Simulation summary

r2SCAN+rVV10 predicts that (2,4-dimethylpentadienyl)(ethylcyclopentadienyl)ruthenium adsorbed on bare W(110) (molecular adsorbate, areal density 0.88 nm⁻²) (remark: partly dissociated, with a bond stretched by over 18%) has a shortest bond from adsorbate Ru to surface W of 2.70 Å, a shortest bond from adsorbate C to surface W of 2.23 Å, a shortest bond from adsorbate H to surface W of 2.02 Å, a largest change in Ru-C bond length on adsorption of 0.881 Å, a largest change in C-H bond length on adsorption of 0.081 Å and a largest change in C-C bond length on adsorption of 0.063 Å.